Relaxed structures from a DFT study of an O vacancy near the interface of amorphous SiO2 on β-Ga2O3(-201)

They can include metastable forms and reference structures, such as a clean host or a free molecule. Learned potentials proposed many of the starting structures, and made any amorphous part.

A periodic cell (Ga60O155Si33, charge +2), relaxed in r2SCAN:
248
Lattice="10.5862 0 0 0.3246 10.5813 0 0 0 27.0751" pbc="T T T"
Ga 8.032 0.567 0.338
Ga 4.163 6.785 0.285
Ga 10.333 2.879 0.647
O 9.816 1.101 0.833
Ga 1.845 4.751 0.827
O 3.607 5.107 0.84
O 5.901 7.123 0.864
O 8.101 9.363 0.885
O 9.124 6.488 1.098
O 2.088 0.304 1.227
O 1.484 3.001 1.159
O 10.806 8.882 1.244
Ga 6.426 8.795 1.28
O 6.997 1.595 1.413
O 4.186 2.303 1.435
O 6.389 4.411 1.41
O 3.099 7.933 1.427
O 5.171 10.032 1.575
O 9.184 3.817 1.671
Ga 4.647 4.011 2.143
O 1.097 5.916 2.051
Ga 0.169 0.099 2.238
Ga 6.674 6.046 2.249
Ga 5.378 1.164 2.331
Ga 2.542 1.975 2.33
Ga 7.508 3.187 2.301
Ga 1.415 7.685 2.258
Ga 9.038 8.438 2.292
Ga 3.608 9.492 2.51
Ga 9.82 5.417 2.634
O 7.235 7.979 2.966
O 0.823 1.462 3.346
O 5.107 5.615 3.283
O 1.776 9.223 3.342
O 9.572 10.03 3.259
O 5.807 2.859 3.448
O 3.076 3.582 3.359
O 8.005 5.299 3.436
O 10.054 7.281 3.424
O 3.523 0.672 3.456
O 6.399 0.099 3.65
O 8.509 2.228 3.683
O 0.23 4.254 3.848
O 4.619 8.393 3.772
Ga 8.07 0.547 4.2
Ga 10.191 2.582 4.211
Ga 6.255 9.058 4.26
Ga 1.921 4.097 4.584
Ga 4.714 6.729 4.601
Ga 1.525 9.417 5.232
Ga 3.379 0.975 5.282
Ga 5.559 3.094 5.26
Ga 7.724 5.228 5.263
Ga 9.909 7.321 5.29
O 1.067 7.7 5.72
O 6.38 6.447 5.8
O 3.186 9.89 5.85
O 5.049 1.43 5.884
O 2.196 2.323 5.89
O 7.24 3.576 5.876
O 9.398 5.655 5.886
O 0.026 0.044 5.994
O 8.676 8.516 5.961
O 7.865 0.716 6.061
O 10.052 2.8 6.092
O 4.377 4.286 6.078
O 3.77 7.002 6.125
O 5.988 9.177 6.087
O 1.662 4.939 6.163
Ga 6.062 0.378 7.134
Ga 0.63 1.579 7.109
Ga 8.263 2.466 7.089
Ga 10.441 4.559 7.129
Ga 2.022 6.691 7.098
Ga 7.152 7.975 7.121
Ga 4.189 8.835 7.125
Ga 9.35 10.055 7.059
Ga 2.864 3.699 7.265
Ga 4.951 5.776 7.251
O 9.471 1.221 8.103
O 0.476 6.103 8.101
O 5.417 7.532 8.077
O 2.634 8.228 8.074
O 7.587 9.682 8.082
O 4.835 10.351 8.122
O 6.749 1.88 8.168
O 1.087 3.309 8.162
O 8.919 3.952 8.178
O 3.23 5.427 8.185
O 8.198 6.796 8.209
O 10.401 8.93 8.182
O 1.708 0.505 8.253
O 6.088 4.7 8.299
O 3.915 2.583 8.367
Ga 9.876 7.293 8.83
Ga 7.751 5.153 8.938
Ga 1.472 9.423 8.854
Ga 3.363 0.924 9.011
Ga 5.585 3.051 9.004
Ga 9.315 1.348 9.973
Ga 5.242 7.678 9.983
Ga 7.402 9.826 9.974
Ga 0.927 3.425 10.073
Ga 3.095 5.537 10.07
O 4.819 5.957 10.447
O 6.98 8.078 10.356
O 9.143 10.228 10.357
O 0.41 1.753 10.553
O 2.624 3.856 10.601
O 1.965 6.792 10.748
O 9.774 7.313 10.667
O 4.139 8.933 10.65
O 1.282 9.442 10.675
O 5.942 0.388 10.801
O 3.123 1.145 10.8
O 5.598 3.248 10.836
O 7.64 5.209 10.787
O 10.322 4.58 10.921
O 8.29 2.29 11.282
Ga 7.944 7.053 11.62
Ga 10.188 9.186 11.609
Ga 0.442 6.189 11.714
Ga 2.655 8.378 11.741
Ga 5.718 4.926 11.836
Ga 1.458 0.711 11.921
Ga 6.411 1.843 11.99
Ga 8.74 4.13 12.004
Ga 4.635 10.463 11.968
Ga 3.519 2.816 12.055
O 8.599 8.678 12.435
O 10.345 0.179 12.631
O 6.341 6.5 12.61
O 2.908 10.005 12.686
O 4.741 1.596 12.792
O 4.161 4.447 12.838
O 0.668 7.882 12.814
O 1.896 2.315 12.93
O 8.965 5.968 12.94
Ga 9.106 1.403 13.045
O 1.41 5.154 12.989
O 3.635 7.281 12.959
O 6.96 3.715 13.162
O 5.679 9.376 13.155
O 7.442 0.748 13.351
O 9.672 3.111 13.362
Ga 3.062 5.717 13.642
Ga 7.45 9.515 13.566
Ga 5.351 7.648 13.713
Ga 0.829 3.557 13.76
Si 8.41 6.59 14.431
Si 0.552 7.91 14.459
O 7.366 7.854 14.521
Si 6.973 3.886 14.834
O 0.876 9.405 14.93
O 1.657 6.861 15.021
O 9.769 7.257 15.04
O 7.795 5.266 15.158
O 4.79 7.249 15.385
O 7.64 2.559 15.496
O 5.482 4.002 15.483
O 0.718 4.218 15.456
O 9.267 0.442 15.552
O 3.128 5.173 15.647
Si 1.492 5.518 15.962
Si 0.488 10.471 16.082
O 1.144 1.172 16.278
Si 8.102 1.28 16.372
O 3.222 2.805 16.393
Si 4.168 4.105 16.405
Si 4.835 8.043 16.755
O 3.892 9.387 16.824
O 6.872 0.34 16.858
O 6.368 8.485 17.12
Si 2.116 2.027 17.288
O 0.943 5.989 17.37
O 0.487 9.585 17.42
O 8.917 1.731 17.679
O 4.467 4.579 17.926
O 4.232 7.146 17.982
Si 6.751 9.793 17.983
O 3.028 1.081 18.199
O 8.097 4.149 18.16
O 1.302 2.984 18.318
Si 3.808 10.133 18.276
O 9.129 6.446 18.685
Si 8.455 2.733 18.846
Si 4.861 5.915 18.804
O 6.463 6.129 18.785
Si 10.748 6.303 18.761
O 5.365 10.145 18.804
Si 0.987 9.238 18.927
O 7.995 9.527 18.998
Si 7.893 5.473 19.079
O 2.576 9.471 19.126
O 0.736 7.693 19.295
O 7.088 2.189 19.534
Si 0.622 3.471 19.722
O 0.532 5.084 19.735
O 9.719 2.84 19.842
O 10.546 10.127 19.828
O 4.308 5.901 20.326
Si 9.002 9.797 20.252
O 7.899 4.985 20.622
Si 6.949 1.558 21.031
O 8.092 0.437 21.11
O 1.409 3.084 21.058
O 5.489 0.903 21.257
O 9.118 8.548 21.289
O 3.327 10.292 21.723
Si 4.408 5.594 21.931
Si 7.311 4.353 21.997
O 7.346 2.736 22.062
Si 4.151 0.828 22.156
O 3.544 2.304 22.192
O 5.749 4.723 22.163
Si 2.347 3.355 22.339
O 3.046 4.812 22.355
O 0.91 8.784 22.534
Si 9.847 8.654 22.736
Si 2.186 9.777 22.813
O 4.562 6.882 22.919
O 8.282 4.928 23.152
O 1.197 0.574 23.317
O 9.312 10.013 23.471
O 9.338 7.362 23.585
O 4.59 0.504 23.683
O 1.481 3.103 23.723
O 3.088 9.196 24.026
Si 8.3 6.216 24.12
O 6.767 6.626 24.326
Si 0.947 1.727 24.389
Si 5.252 7.172 24.382
Si 4.436 9.892 24.636
O 5.551 8.751 24.683
O 9.952 1.613 24.763
Si 9.026 0.249 24.852
O 7.701 0.699 25.637
O 8.806 5.763 25.59
O 4.291 6.655 25.571
O 1.684 1.421 25.829
O 9.961 9.693 25.886
O 4.125 10.476 26.129
O 1.862 9.353 26.344
O 0.322 7.206 26.351
Si 0.416 8.779 26.64
Si 2.302 0.165 26.658
O 0.23 4.672 26.84
Si 9.846 6.026 26.755

A periodic cell (Ga60O155Si33, charge +1, net moment 1 μB), relaxed in r2SCAN:
248
Lattice="10.5862 0 0 0.3246 10.5813 0 0 0 27.0751" pbc="T T T"
Ga 4.11 6.821 0.274
Ga 7.982 0.595 0.371
Ga 10.28 2.892 0.697
O 9.78 1.11 0.848
Ga 1.817 4.767 0.818
O 3.568 5.143 0.822
O 5.825 7.16 0.893
O 8.045 9.386 0.901
O 9.148 6.542 1.084
O 2.076 0.339 1.236
O 1.433 3.026 1.171
O 10.769 8.915 1.244
Ga 6.362 8.831 1.305
O 6.942 1.627 1.433
O 3.019 7.983 1.377
O 4.121 2.35 1.493
O 6.314 4.471 1.478
O 5.122 10.094 1.535
O 9.074 3.871 1.591
O 1.131 5.915 2.137
Ga 4.577 4.057 2.204
Ga 0.119 0.126 2.287
Ga 7.449 3.223 2.33
Ga 1.362 7.723 2.27
Ga 8.978 8.481 2.318
Ga 5.323 1.191 2.369
Ga 2.483 2.067 2.431
Ga 6.544 6.104 2.358
Ga 3.527 9.601 2.437
Ga 9.68 5.452 2.61
O 7.162 7.979 2.974
O 0.794 1.51 3.346
O 1.706 9.287 3.33
O 9.514 10.06 3.264
O 2.967 3.71 3.363
O 5.011 5.66 3.36
O 10.01 7.31 3.414
O 3.489 0.726 3.483
O 5.784 2.858 3.47
O 7.932 5.321 3.466
O 6.348 0.046 3.642
O 8.54 2.246 3.655
O 4.471 8.452 3.674
O 10.692 4.356 3.786
Ga 8.003 0.587 4.198
Ga 1.843 4.881 4.173
Ga 10.225 2.654 4.25
Ga 3.911 6.774 4.26
Ga 6.127 8.996 4.272
Ga 1.534 9.415 5.248
Ga 3.406 0.932 5.336
Ga 5.594 3.068 5.286
Ga 7.758 5.221 5.322
Ga 9.922 7.324 5.3
O 1.1 7.675 5.682
O 3.214 9.824 5.836
O 5.098 1.391 5.875
O 7.288 3.536 5.862
O 9.454 5.648 5.884
O 0.039 0.024 6.007
O 6.556 6.417 6.008
O 8.715 8.514 5.984
O 7.876 0.709 6.062
O 2.238 2.141 6.07
O 10.08 2.795 6.1
O 4.43 4.248 6.07
O 1.675 4.931 6.051
O 3.811 7.008 6.086
O 5.99 9.148 6.087
Ga 6.085 0.356 7.145
Ga 0.689 1.554 7.106
Ga 8.289 2.454 7.102
Ga 2.886 3.663 7.111
Ga 10.492 4.54 7.106
Ga 5.04 5.777 7.107
Ga 2.074 6.646 7.086
Ga 7.182 7.916 7.108
Ga 4.221 8.799 7.128
Ga 9.37 10.04 7.056
O 9.491 1.206 8.096
O 1.102 3.324 8.145
O 3.261 5.401 8.112
O 0.519 6.087 8.093
O 5.417 7.532 8.085
O 2.652 8.198 8.072
O 7.601 9.664 8.079
O 4.84 10.35 8.114
O 6.765 1.871 8.179
O 8.943 3.949 8.17
O 10.424 8.918 8.195
O 1.702 0.476 8.311
O 6.096 4.706 8.305
O 8.239 6.803 8.274
O 3.916 2.6 8.361
Ga 9.924 7.27 8.834
Ga 7.764 5.143 8.922
Ga 1.501 9.386 8.863
Ga 3.371 0.941 8.987
Ga 5.583 3.061 8.981
Ga 9.339 1.333 9.952
Ga 0.946 3.424 10.038
Ga 3.117 5.516 9.98
Ga 5.253 7.66 9.963
Ga 7.418 9.81 9.962
O 6.983 8.074 10.383
O 9.156 10.222 10.371
O 4.817 5.95 10.456
O 0.418 1.761 10.563
O 2.631 3.865 10.604
O 2.007 6.768 10.736
O 9.808 7.302 10.678
O 4.163 8.918 10.659
O 1.303 9.418 10.687
O 5.966 0.367 10.81
O 3.142 1.142 10.792
O 5.606 3.234 10.83
O 7.652 5.194 10.786
O 10.345 4.572 10.918
O 8.309 2.279 11.273
Ga 7.963 7.036 11.611
Ga 10.21 9.168 11.607
Ga 0.484 6.175 11.691
Ga 2.68 8.363 11.736
Ga 5.728 4.918 11.815
Ga 1.48 0.7 11.909
Ga 6.417 1.835 11.981
Ga 3.538 2.8 12.025
Ga 8.762 4.131 11.993
Ga 4.654 10.45 11.955
O 8.627 8.656 12.447
O 10.367 0.167 12.633
O 6.357 6.478 12.619
O 2.928 9.996 12.683
O 4.754 1.583 12.789
O 4.187 4.42 12.842
O 0.692 7.862 12.818
O 1.919 2.304 12.929
O 8.97 5.953 12.942
Ga 9.117 1.404 12.969
O 1.419 5.15 13
O 3.647 7.275 12.977
O 6.974 3.693 13.164
O 5.692 9.369 13.166
O 7.467 0.742 13.349
O 9.684 3.103 13.354
Ga 7.467 9.509 13.549
Ga 3.085 5.691 13.607
Ga 0.842 3.541 13.746
Ga 5.371 7.637 13.71
Si 8.414 6.578 14.423
O 7.376 7.847 14.524
Si 0.56 7.892 14.456
Si 6.984 3.872 14.826
O 0.875 9.389 14.934
O 1.666 6.859 15.039
O 9.777 7.237 15.039
O 7.798 5.256 15.161
O 4.806 7.249 15.39
O 7.656 2.554 15.509
O 5.495 3.981 15.491
O 0.736 4.2 15.452
O 9.259 0.404 15.594
O 3.142 5.161 15.646
Si 1.504 5.505 15.953
Si 0.488 10.45 16.086
O 1.141 1.158 16.284
Si 8.103 1.272 16.381
O 3.23 2.793 16.408
Si 4.177 4.095 16.401
Si 4.838 8.044 16.754
O 3.893 9.387 16.835
O 6.856 0.357 16.875
O 6.367 8.491 17.132
Si 2.111 2.019 17.288
O 0.954 5.965 17.372
O 0.511 9.564 17.427
O 8.909 1.724 17.698
O 4.476 4.575 17.925
O 4.235 7.147 17.983
Si 6.745 9.802 17.989
O 3.011 1.072 18.214
O 8.116 4.159 18.163
O 1.293 2.976 18.317
Si 3.805 10.129 18.288
O 9.137 6.455 18.683
Si 4.866 5.913 18.796
O 6.468 6.13 18.781
Si 10.757 6.295 18.753
O 5.361 10.149 18.819
Si 8.455 2.74 18.851
Si 0.996 9.226 18.935
O 7.993 9.536 19.001
Si 7.901 5.482 19.076
O 2.585 9.458 19.147
O 0.746 7.68 19.303
O 7.076 2.225 19.541
Si 0.621 3.466 19.72
O 0.525 5.078 19.738
O 10.55 10.121 19.828
O 9.717 2.838 19.854
Si 9 9.815 20.248
O 4.312 5.904 20.32
O 7.9 5.002 20.623
Si 6.945 1.585 21.034
O 8.093 0.467 21.094
O 1.422 3.083 21.052
O 5.482 0.937 21.264
O 9.101 8.579 21.301
O 3.309 10.333 21.729
Si 4.406 5.61 21.928
Si 7.312 4.376 22
O 7.351 2.758 22.07
Si 4.145 0.854 22.168
O 3.543 2.332 22.233
O 5.746 4.737 22.164
Si 2.337 3.377 22.345
O 3.037 4.835 22.349
O 0.887 8.833 22.543
Si 9.825 8.7 22.75
Si 2.173 9.813 22.825
O 4.561 6.901 22.908
O 8.278 4.961 23.153
O 1.203 0.609 23.348
O 9.284 10.059 23.48
O 9.319 7.402 23.588
O 4.595 0.509 23.684
O 1.449 3.142 23.716
O 3.082 9.205 24.016
Si 8.289 6.249 24.123
O 6.754 6.647 24.324
Si 0.933 1.769 24.41
Si 5.236 7.19 24.383
Si 4.419 9.908 24.644
O 5.534 8.767 24.697
O 9.941 1.631 24.783
Si 8.996 0.279 24.877
O 8.808 5.802 25.586
O 4.265 6.669 25.557
O 7.677 0.746 25.659
O 1.687 1.501 25.844
O 9.895 9.694 25.891
O 4.093 10.511 26.119
O 0.334 7.251 26.34
O 1.804 9.448 26.311
Si 2.28 0.229 26.67
Si 9.855 6.071 26.746
Si 0.388 8.825 26.65
O 0.228 4.723 26.846

A periodic cell (Ga60O155Si33), relaxed in r2SCAN:
248
Lattice="10.5862 0 0 0.3246 10.5813 0 0 0 27.0751" pbc="T T T"
Ga 4.11 6.835 0.298
Ga 7.997 0.596 0.392
Ga 10.286 2.892 0.678
Ga 1.8 4.762 0.733
O 9.796 1.105 0.84
O 3.553 5.152 0.807
O 5.831 7.166 0.896
O 8.052 9.388 0.9
O 1.455 3.016 1.109
O 9.058 6.534 1.07
O 2.079 0.322 1.237
Ga 6.373 8.83 1.327
O 10.774 8.889 1.263
O 3.023 7.991 1.391
O 6.963 1.631 1.453
O 4.139 2.366 1.5
O 6.32 4.472 1.489
O 5.136 10.1 1.547
O 9.1 3.861 1.611
O 0.973 5.958 1.862
Ga 4.574 4.083 2.243
Ga 0.142 0.119 2.294
Ga 7.463 3.239 2.345
Ga 1.404 7.662 2.347
Ga 9.005 8.476 2.307
Ga 5.33 1.201 2.378
Ga 2.492 2.108 2.434
Ga 6.549 6.106 2.376
Ga 3.536 9.604 2.453
Ga 9.716 5.461 2.58
O 7.181 7.984 2.981
O 0.801 1.542 3.323
O 1.701 9.303 3.344
O 9.519 10.071 3.257
O 2.967 3.712 3.373
O 5.028 5.688 3.377
O 10.05 7.314 3.419
O 3.492 0.737 3.482
O 5.803 2.858 3.483
O 7.963 5.321 3.467
O 6.354 0.049 3.657
O 8.569 2.277 3.676
O 4.454 8.449 3.684
O 0.196 4.432 3.775
Ga 8.016 0.609 4.187
Ga 10.272 2.732 4.225
Ga 1.948 5.035 4.177
Ga 3.739 6.758 4.178
Ga 6.111 8.985 4.267
Ga 3.414 0.939 5.329
Ga 5.601 3.075 5.289
Ga 7.776 5.224 5.313
Ga 9.937 7.321 5.3
Ga 1.542 9.422 5.253
O 1.078 7.716 5.761
O 5.1 1.4 5.885
O 7.292 3.548 5.874
O 9.463 5.654 5.901
O 3.216 9.84 5.851
O 0.049 0.033 6.016
O 6.59 6.42 6.023
O 8.732 8.514 5.994
O 7.885 0.717 6.06
O 2.251 2.137 6.085
O 10.097 2.812 6.089
O 4.44 4.246 6.081
O 1.679 4.92 6.096
O 3.829 7.025 6.085
O 6.005 9.155 6.087
Ga 9.383 10.042 7.045
Ga 6.092 0.356 7.135
Ga 0.699 1.561 7.096
Ga 8.304 2.461 7.087
Ga 2.888 3.673 7.104
Ga 10.525 4.546 7.1
Ga 5.046 5.798 7.069
Ga 2.099 6.646 7.086
Ga 7.197 7.92 7.104
Ga 4.231 8.779 7.103
O 9.498 1.214 8.091
O 3.282 5.405 8.123
O 0.54 6.086 8.126
O 5.442 7.541 8.089
O 2.674 8.196 8.1
O 7.614 9.673 8.081
O 4.851 10.344 8.116
O 6.776 1.876 8.18
O 1.104 3.311 8.162
O 8.957 3.951 8.175
O 10.419 8.941 8.229
O 1.7 0.485 8.327
O 6.094 4.726 8.309
O 8.246 6.819 8.297
O 3.915 2.61 8.371
Ga 9.94 7.275 8.83
Ga 7.771 5.147 8.905
Ga 1.514 9.387 8.86
Ga 3.381 0.941 8.972
Ga 5.59 3.072 8.962
Ga 9.341 1.342 9.933
Ga 5.26 7.671 9.948
Ga 0.95 3.425 10.035
Ga 3.125 5.523 9.972
Ga 7.421 9.82 9.951
O 6.982 8.093 10.406
O 9.148 10.245 10.4
O 4.816 5.971 10.475
O 0.407 1.772 10.586
O 2.628 3.879 10.619
O 9.816 7.31 10.684
O 4.177 8.921 10.676
O 1.311 9.425 10.693
O 5.97 0.368 10.817
O 3.145 1.144 10.788
O 5.606 3.24 10.824
O 7.655 5.2 10.783
O 2.023 6.77 10.757
O 10.353 4.576 10.93
O 8.31 2.289 11.266
Ga 7.973 7.039 11.604
Ga 10.216 9.171 11.604
Ga 0.492 6.18 11.688
Ga 2.689 8.368 11.738
Ga 5.736 4.925 11.801
Ga 1.484 0.698 11.901
Ga 6.416 1.844 11.974
Ga 3.543 2.799 12.008
Ga 8.768 4.138 11.985
Ga 4.659 10.452 11.95
O 8.643 8.649 12.463
O 10.377 0.164 12.646
O 6.369 6.474 12.633
O 2.935 10.001 12.69
O 4.757 1.587 12.789
O 4.199 4.416 12.842
O 0.695 7.86 12.825
Ga 9.121 1.408 12.928
O 1.927 2.303 12.93
O 8.969 5.951 12.945
O 1.417 5.158 13.014
O 3.648 7.284 12.998
O 6.973 3.689 13.167
O 5.693 9.376 13.18
O 7.475 0.748 13.347
O 9.682 3.103 13.351
Ga 7.472 9.515 13.538
Ga 3.094 5.684 13.584
Ga 0.842 3.537 13.735
Ga 5.38 7.638 13.713
Si 8.405 6.579 14.418
Si 0.553 7.887 14.458
O 7.376 7.854 14.531
Si 6.979 3.87 14.823
O 0.866 9.386 14.939
O 9.771 7.229 15.043
O 1.66 6.866 15.058
O 7.787 5.257 15.162
O 0.736 4.19 15.449
O 4.818 7.245 15.398
O 7.65 2.555 15.516
O 5.49 3.97 15.496
O 9.243 0.389 15.613
O 3.138 5.157 15.643
Si 1.5 5.5 15.945
Si 0.476 10.444 16.088
O 1.127 1.155 16.29
Si 8.089 1.268 16.382
O 3.219 2.791 16.424
Si 4.169 4.093 16.399
Si 4.84 8.043 16.757
O 3.896 9.389 16.836
O 6.837 0.36 16.882
O 6.365 8.489 17.153
Si 2.095 2.015 17.294
O 0.949 5.943 17.372
O 0.506 9.557 17.43
O 8.886 1.718 17.707
O 4.471 4.575 17.923
O 4.226 7.149 17.985
Si 6.736 9.807 18
O 2.99 1.063 18.221
O 8.071 4.146 18.166
O 1.272 2.964 18.328
Si 3.797 10.123 18.29
Si 10.745 6.282 18.746
O 9.124 6.436 18.675
Si 4.852 5.913 18.797
O 6.454 6.136 18.794
O 5.351 10.154 18.828
Si 8.42 2.731 18.856
Si 0.991 9.213 18.934
O 7.986 9.549 19.012
Si 7.882 5.474 19.078
O 2.581 9.439 19.145
O 0.731 7.668 19.296
O 7.048 2.206 19.556
Si 0.591 3.459 19.726
O 0.508 5.071 19.74
O 10.553 10.112 19.831
O 9.684 2.841 19.853
O 4.289 5.897 20.316
Si 9.003 9.816 20.257
O 7.888 4.992 20.624
O 8.119 0.478 21.102
Si 6.943 1.567 21.054
O 1.369 3.077 21.068
O 5.505 0.876 21.308
O 9.092 8.577 21.304
O 3.318 10.293 21.722
Si 4.386 5.599 21.924
Si 7.297 4.37 22.004
O 3.539 2.318 22.122
O 7.332 2.752 22.078
Si 4.131 0.836 22.163
O 5.731 4.732 22.153
Si 2.332 3.351 22.33
O 3.024 4.812 22.337
O 0.88 8.807 22.532
Si 9.818 8.686 22.757
Si 2.163 9.792 22.813
O 4.523 6.89 22.9
O 8.266 4.949 23.153
O 1.188 0.601 23.29
O 9.284 10.041 23.492
O 9.309 7.381 23.578
O 4.505 0.565 23.713
O 1.491 3.102 23.723
O 3.057 9.202 24.021
Si 8.269 6.241 24.125
O 6.731 6.647 24.275
Si 0.95 1.727 24.401
Si 5.222 7.207 24.362
O 5.542 8.794 24.587
Si 4.399 9.907 24.64
O 9.96 1.608 24.776
Si 9.01 0.26 24.897
O 8.748 5.803 25.592
O 4.272 6.732 25.565
O 7.694 0.742 25.671
O 1.72 1.424 25.809
O 9.916 9.681 25.9
O 4.102 10.437 26.143
O 0.277 7.225 26.32
O 1.806 9.388 26.326
Si 2.282 0.167 26.684
Si 0.38 8.785 26.679
O 0.165 4.667 26.767
Si 9.81 6.045 26.757
